DFT results

β-Si3N4 (P6_3/m), point defect Pd_Si, charge -1, spin 3/2, about Cs symmetry, nucleus: N with 2 Si at 1.68 Å and 1 Pd at 1.95 Å, 1.95 Å from the atom with the most spin / HSE06 (remark: the ground state is unsure) / isotropic ¹⁴N hyperfine coupling a: 13.3 MHz / axial ¹⁴N hyperfine coupling b (A∥ = a + 2b): -3.12 MHz / quadrupole coupling eQVzz/h of ¹⁴N: -1.45 MHz / field-gradient asymmetry η: 0.68 / net spin on the atom (in its Voronoi cell): 0.367 electrons / net s spin on the atom (in its PAW sphere): 0.017 electrons
O vacancy with added 2 H near the interface of La-doped HfO2/SiO2 on Si(001), interface 2 (first one between SiO2 and HfO2), 0.2 Å into a-HfO2 / HSE06 (remark: one site in one model; this method missed its lab check) / isotropic Hf-177 hyperfine coupling of the atom with the most spin (charge state +1): 94.5 MHz